r²SCAN with semicore states gives a Zn atom (bonded to 4 O at 1.87 to 2.14 Å) in a-InGaZnO₄ obtained at a quenching rate of 270 K ps⁻¹ (defect-free, quenched sample 5) (remark: such values missed their lab check; a learned potential made the glass) a quadrupole coupling C_Q of ⁶⁷Zn of 30.4 MHz.

HSE06 on r²SCAN geometries predicts that a Zn atom (bonded to 4 O; to 5 O without the defect; 2.10 Å from the defect) at an O vacancy holding two H (charge +2; as one H on metal and a hydroxyl; the missing O was bonded to 3 In and 1 Zn; nearest metals In at 2.0 Å, Zn at 2.1 Å, In at 2.3 Å, In at 2.7 Å and Ga at 3.1 Å) in amorphous In-Ga-Zn-O (In:Ga:Zn = 4:2:3) (remark: such values missed their lab check; a learned potential made the glass) has a quadrupole coupling C_Q of ⁶⁷Zn of -29.9 MHz.

DFT-r2SCAN gives a Zn atom (bonded to 4 O; 3.82 Å from the defect) at interstitial H (charge -1; as a hydroxyl; nearest metals Zn at 2.5 Å, Zn at 2.6 Å, Zn at 2.7 Å, Zn at 3.0 Å and Zn at 3.0 Å) in amorphous Ga-Zn-O with Ga:Zn = 1:5 (remark: such values missed their lab check; a learned potential made the glass; it may ionize in a larger cell; metals trap two of the electrons, and in HSE06 such forms are almost never as stable as charge +1) a quadrupole coupling C_Q of ⁶⁷Zn of 29.5 MHz and a field-gradient asymmetry η of 0.34.

HSE06 on r²SCAN geometries predicts that a Zn atom (bonded to 5 O; 3.87 Å from the defect) at an O vacancy (charge 0; the missing O was bonded to 1 In and 3 Zn; nearest metals In at 1.7 Å, Zn at 1.7 Å, Zn at 1.7 Å, Zn at 2.6 Å and Zn at 3.3 Å) in amorphous In-Zn-O with In:Zn = 1:1 (remark: such values missed their lab check; a learned potential made the glass) has a quadrupole coupling C_Q of ⁶⁷Zn of -17.6 MHz.

DFT-r2SCAN predicts that a Zn atom (bonded to 4 O at 1.95 to 2.08 Å) in amorphous Ga-Zn-O with Ga:Zn = 2:1 (defect-free, quenched sample 1) (remark: such values missed their lab check; a learned potential made the glass) has a quadrupole coupling C_Q of ⁶⁷Zn of -10.8 MHz and a field-gradient asymmetry η of 0.39.

r²SCAN with semicore states gives a Zn atom (bonded to 5 O at 2.06 to 2.18 Å) in amorphous In-Ga-Zn-O (In:Ga:Zn = 1:1:4) (defect-free, quenched sample 2) (remark: such values missed their lab check; a learned potential made the glass) a quadrupole coupling C_Q of ⁶⁷Zn of -7.2 MHz.

LAK on r²SCAN geometries predicts that a Zn atom (bonded to 4 O; 2.56 Å from the defect) at an O vacancy (charge 0; the missing O was bonded to 1 Ga and 2 Zn; nearest metals Ga at 1.5 Å, Zn at 1.6 Å, Zn at 2.6 Å, Ga at 2.9 Å and Zn at 3.7 Å) in amorphous In-Ga-Zn-O (In:Ga:Zn = 1:3:6) (remark: such values missed their lab check; a learned potential made the glass; includes a lasting rearrangement of the glass) has a quadrupole coupling C_Q of ⁶⁷Zn of -33.0 MHz.

DFT-r2SCAN gives a Zn atom (bonded to 5 O; 2.75 Å from the defect) at interstitial H (charge +1; as a hydroxyl; nearest metals Zn at 2.6 Å, Zn at 2.6 Å, In at 2.6 Å, Zn at 2.8 Å and Zn at 2.8 Å) in amorphous In-Ga-Zn-O (In:Ga:Zn = 5:1:6) (remark: such values missed their lab check; a learned potential made the glass; includes a lasting rearrangement of the glass) a quadrupole coupling C_Q of ⁶⁷Zn of 10.7 MHz and a field-gradient asymmetry η of 0.86.

DFT-r2SCAN predicts that a Zn atom (bonded to 4 O; 3.96 Å from the defect) at an O vacancy (charge 0; the missing O was bonded to 1 In, 1 Ga and 2 Zn; nearest metals Ga at 1.4 Å, Zn at 1.4 Å, In at 2.5 Å, Zn at 2.7 Å and Zn at 3.4 Å) in amorphous In-Ga-Zn-O (In:Ga:Zn = 1:3:2) (remark: such values missed their lab check; a learned potential made the glass) has a quadrupole coupling C_Q of ⁶⁷Zn of 21.3 MHz and a field-gradient asymmetry η of 0.83.

HSE06 on r²SCAN geometries gives a Zn atom (bonded to 4 O; 3.86 Å from the defect) at an O vacancy (charge +2; the missing O was bonded to 1 Ga and 2 Zn; nearest metals Ga at 1.8 Å, Zn at 2.1 Å, Zn at 2.2 Å, Ga at 3.2 Å and Zn at 3.5 Å) in amorphous Ga-Zn-O with Ga:Zn = 1:1 (remark: such values missed their lab check; a learned potential made the glass) a quadrupole coupling C_Q of ⁶⁷Zn of 28.5 MHz.

DFT-r2SCAN gives a Zn atom (bonded to 4 O; 3.82 Å from the defect) at interstitial H (charge +1; as a hydroxyl; nearest metals In at 2.6 Å, Ga at 2.6 Å, In at 2.7 Å, Ga at 2.8 Å and In at 2.8 Å) in amorphous In-Ga-Zn-O (In:Ga:Zn = 2:1:1) (remark: such values missed their lab check; a learned potential made the glass) a quadrupole coupling C_Q of ⁶⁷Zn of 24.5 MHz and a field-gradient asymmetry η of 0.76.

LAK on r²SCAN geometries gives a Zn atom (bonded to 4 O; 3.51 Å from the defect) at an O vacancy (charge 0; the missing O was bonded to 2 In and 2 Zn; nearest metals Zn at 1.6 Å, Zn at 1.7 Å, In at 1.9 Å, In at 2.6 Å and Ga at 3.4 Å) in amorphous In-Ga-Zn-O (In:Ga:Zn = 2:1:2) (remark: such values missed their lab check; a learned potential made the glass) a quadrupole coupling C_Q of ⁶⁷Zn of 17.7 MHz.